| compound | symmetry | functional | result |
|---|---|---|---|
| intermetallic HfPt8Cu2 | C2/m | DFT-r2SCAN | quadrupole coupling size (Cu) 5.03 MHz; highest NQR line (Cu) 2.77 MHz |
| K2LiRhH6 (potassium lithium rhodium hydride) | P-3m1 | DFT-r2SCAN | quadrupole coupling size (H) 0.067 MHz; highest NQR line (H) 0.053 MHz |
| Mg2Ag8Zn | Imm2 | DFT-r2SCAN | quadrupole coupling size (Zn) 5.58 MHz; highest NQR line (Zn) 1.52 MHz |
| CoNbTe2 (cobalt niobium telluride) | P3m1 | r²SCAN+rVV10 | quadrupole coupling size (Nb) 25.6 MHz; highest NQR line (Nb) 4.26 MHz |
| HHgPSi | P3m1 | r²SCAN+rVV10 | quadrupole coupling size (H) 0.088 MHz; highest NQR line (H) 0.066 MHz |
| BaAs2Te2Se6 | P-1 | r²SCAN+rVV10 | quadrupole coupling size (As) 95.1 MHz; highest NQR line (As) 49.8 MHz; field gradient Vzz (Te) -69.9 ×10²¹ V/m²; field gradient's asymmetry (Te) 0.41 |
| Ba2MnTaO6 (barium manganese tantalum oxide) | I4/mmm | r²SCAN+U | quadrupole coupling size (Mn) 14.9 MHz; highest NQR line (Mn) 4.48 MHz; field gradient Vzz (Ta) -22.0 ×10²¹ V/m²; field gradient's asymmetry (Ta) 0.00; quadrupole coupling size (Ta) 1685 MHz; highest NQR line (Ta) 361 MHz |
| intermetallic TiAuZn | P-6m2 | DFT-r2SCAN | quadrupole coupling size (Zn) 25.6 MHz; highest NQR line (Zn) 7.67 MHz |
| CuGaLaRhSn | P4/nmm | DFT-r2SCAN | quadrupole coupling size (Ga) 28.3 MHz; highest NQR line (Ga) 14.1 MHz; field gradient Vzz (Sn) 1.68 ×10²¹ V/m²; field gradient's asymmetry (Sn) 0.00 |
| intermetallic Nb2Co2InBi | I-42d | DFT-r2SCAN | quadrupole coupling size (Co) 26.1 MHz; highest NQR line (Co) 5.06 MHz; field gradient Vzz (In) -1.68 ×10²¹ V/m²; field gradient's asymmetry (In) 0.00; quadrupole coupling size (In) 31.3 MHz; highest NQR line (In) 5.22 MHz |
| KNiPO4·H2O | Pmn21 | r²SCAN+U | quadrupole coupling size (Ni) 4.79 MHz; highest NQR line (Ni) 2.40 MHz; field gradient Vzz (H) 3.59 ×10²¹ V/m²; field gradient's asymmetry (H) 0.06; quadrupole coupling size (H) 0.248 MHz; highest NQR line (H) 0.190 MHz |
| NaLi2PO4 | Pnma | DFT-r2SCAN | quadrupole coupling size (Li) 0.082 MHz; highest NQR line (Li) 0.045 MHz; field gradient Vzz (P) 0.34 ×10²¹ V/m²; field gradient's asymmetry (P) 0.35 |